* ZrIr3, (111)-cut slab, thickness ~9 Å, Ru replacing the outermost Ir atoms: GGA-PBE net moment 0.01 μB per atom
* In3AlSb2P2 (Pmm2): WC computed band gap 0.00 eV
* GeSb2SeTe3 (R3m), neutral Sb interstitial, 28-atom cell: r2SCAN meta-GGA density of states within about 0.4 eV of the Fermi level 0.405 states/eV per atom
* PtNiGe(100) (No. 119), 5.8 Å thick: GGA-PBE mean distance to the nearest neighbour 2.407 Å, distance between the film's outermost nuclei 4.129 Å, shortest distance between two atoms 2.345 Å
* CoNiB (No. 69): vdW-DF density of states within about 0.2 eV of the Fermi level 0.797 states/eV per atom, spin polarisation near the Fermi level -17.61 %, largest spin moment on one atom 0.606 μB
* Ti4CN3 (R-3m), (11-20) surface, 7.5 Å film: GGA-PBE mean distance to the nearest neighbour 2.036 Å, distance between the film's outermost nuclei 6.123 Å, shortest distance between two atoms 1.977 Å
* Ge2N2O(010) (No. 9), 8.1 Å thick: GGA-PBE electron affinity 4.85 eV
* Sc3InAlN5 (R3m): r2SCAN meta-GGA computed widest gap near the Fermi level 1.025 eV, computed gap between filled and empty levels 1.025 eV
* ordered CoSi0.25Ge0.75(010) (No. 8), 5.5 Å thick: GGA-PBEsol work function 4.82 eV
* WMoS2Te2 (P3m1), neutral Mo-on-Te antisite (next to 3 Mo), 24-atom cell: rev-vdW-DF2 mean outward shift of the defect site's first shell of neighbours -0.071 Å, largest shift of a host atom 0.096 Å
* ordered W0.5Mo0.5Si2 (No. 11), Bi_Si defect (next to 3 Mo, 5 Si and 2 W), 12.5% Bi substitution: r2SCAN meta-GGA lattice constant a 4.655 Å, lattice constant b 4.615 Å, lattice constant c 8.189 Å, mean distance from the doped site to its 10 nearest neighbours 2.813 Å, change in volume per atom 9.345 %
* Ag2Au3In5 (No. 6): r2SCAN meta-GGA density 10.58 g/cm³, mean distance to the nearest neighbour 2.818 Å, lattice constant a 6.830 Å, lattice constant b 3.932 Å, lattice constant c 8.531 Å, β of the conventional cell 108.9 °
* Ge3C2 (Cm): DFT-LDA density 5.978 g/cm³, mean distance to the nearest neighbour 1.908 Å, lattice constant a 17.25 Å, lattice constant b 3.283 Å, lattice constant c 4.926 Å, β of the conventional cell 105.5 °
* YPdAl (No. 157): GGA-PBE density of states within about 0.4 eV of the Fermi level 0.673 states/eV per atom
* Cd2Hg3SeTe4 (Imm2), (100) surface, 6.8 Å film: LAK ionization potential 5.21 eV
* barium tetrafluorostannate (No. 129), isolated sheet, 1 layer thick: rev-vdW-DF2 electron affinity 1.74 eV
* ordered InSe0.75S0.25 (No. 156), Va_Se^{0} defect (site 2 of 3), supercell size: 32 atoms: PBE+D3(BJ) computed widest gap near the Fermi level 0.437 eV, computed gap between filled and empty levels 0.437 eV
* SnAu2Ag4In5 (No. 8): SCAN (remark: doubtful: it includes the strain energy of another functional's geometry) energy of formation -0.04 eV per atom
* ordered In0.5Ga0.5S (No. 186): PET-MAD-S 1.6+D3(BJ) (machine-learned potential) shear modulus (Hill average) 19.66 GPa, Young's modulus (Hill average) 49.64 GPa, elastic constant C11 93.58 GPa, elastic constant C12 30.98 GPa, elastic constant C13 12.92 GPa, elastic constant C33 42.51 GPa
* ScInAl2O6 (R3): GGA-PBE lattice constant a 5.151 Å, lattice constant c 13.44 Å
* In4PSb3 (Pmm2), neutral In vacancy (next to 4 Sb), 32-atom cell: r2SCAN meta-GGA mean outward shift of the defect site's first shell of neighbours -0.465 Å, largest shift of a host atom 0.467 Å
* 4H-tin disulfide, isolated sheet, number of layers: 2: DFT-LDA mean electron mass 0.35 electron masses
* dhcp cobalt(10-10), 6.5 Å thick: GGA-PBE net moment 1.71 μB per atom
* Hg3ZnCdSeTe4 (Cm): Stillinger-Weber (force field) volume 31.4 Å³ per atom